Simulation summary

At the r²SCAN level, Ba4GeTeI2 (P2/m) shows an average distance between I and its 6 nearest neighbours of 3.749 Å.
At the PBEsol level, RbTlIn2I3Cl (Pm) shows an average distance between I and its 6 nearest neighbours of 3.468 Å and an average distance between Cl and its 6 nearest neighbours of 3.295 Å.